With HSE06 hybrid DFT, we obtain for In$_{2}$STe$_{2}$ in #43 a cell parameter a of 11.16 Å, a b-axis length of 11.16 Å and a c of 13.26 Å.

Calculations on LiBa$_{2}$AlS$_{4}$ in #11 with r2SCAN meta-GGA yield a formation enthalpy of -2.01 eV/atom.

Calculations on a neutral vacant Sn site (site 3 of 3) in Pb$_{4}$Sn$_{3}$Se$_{2}$Te$_{5}$ in #8 (42-atom simulation cell, with respect to the elemental phases) with DFT (PBEsol) (remark: doubtful) yield a defect formation enthalpy ΔH$_{f}$ of 1.21 eV.

Calculations on CoPt$_{2}$Pd$_{2}$ in #139 with r2SCAN meta-GGA yield a density of states within about 0.2 eV of the Fermi energy of 0.946 states/eV per atom, a spin polarization near E$_{F}$ of -41.55 % and a maximum spin magnetic moment on a single atom of 2.262 μ_B.

Calculations on the (100) surface of MoCoNi2 in I4/mmm (8.7 Å film) with HSE06 hybrid DFT yield a workfunction of 4.56 eV.

Calculations on a neutral Mg-on-Sn antisite defect in Mg$_{2}$Au$_{4}$CuSn in #166 (32-site supercell) with r²SCAN+SOC yield a density of states within about 0.4 eV of the Fermi energy of 0.274 states/eV per atom.

Calculations on a neutral Ti vacancy (site 2 of 5) in HfTi7C2N2 in Pmm2 (36-atom cell, from the pure elements) with rMS-RPBEl (remark: doubtful: it includes the strain energy of another functional's geometry) yield a defect formation enthalpy ΔH$_{f}$ of 3.91 eV.

With r2SCAN meta-GGA, we obtain for the (100) surface of Bi2O2S in Pnnm (5.7 Å film) an electron affinity of 3.91 eV.